Computed values

rhombohedral BaHgO2 in R-3m, uniaxially strained by +0.8% along [1-100]; HSE06@PBE; calculated energy band gap 3.82 eV